Computed values

formula & space group & system & theory & remark & isotropic ⁶⁹Ga hyperfine coupling a [MHz] & axial ⁶⁹Ga hyperfine coupling b (A∥ = a + 2b) [MHz] \\
\hline
wurtzite GaN & P63mc & F on N's site, charge +1, spin 1/2, about Cs symmetry, nucleus: Ga with 3 N at 1.95 Å, with the most spin & PBEsol on HSE06 geometries & this charge is never the stable one; the isotropic part lacks core polarization & 1484 & 70.4 \\